DFT results

B2 cobalt monoaluminide in Pm-3m, cubic by PBE -> mean atomic volume 12 Å3/atom
ordered CdSe0.4Te0.6 in Cm, monoclinic by r2SCAN -> harmonic mean of the directional hole effective masses 0.217 m_0
Ga2PCl in P-6m2, hexagonal by LDA -> theoretical direct band gap 0.849 eV
Al2NP in P-4m2, Pm order with 67% unlike pairs by revPBE+D3(BJ) (remark: doubtful: it includes the strain energy of another functional's geometry) -> energy relative to the ordered R3m structure -66.83 meV atom⁻¹